DFT results

H-terminated Si(001)-(2×1) except at the reaction site, reaction GaCl3(g) → GaCl2* + Cl* (dissociative adsorption) at the two atoms of one dimer (bare Si and bare Si), 2.36 nm² slab cell
functional: r2SCAN+rVV10
Ga–Si distance for the bond formed in the reaction, in the product: 2.37 Å
Cl–Si distance for the bond formed in the reaction, in the product: 2.11 Å